Crystal & Space group & Method & Formation energy from the elements [eV per atom] \\
\hline
InGaBi$_{2}$ & Pmm2 & PET-MAD-S 1.6 (machine-learned potential) & 0.1 \\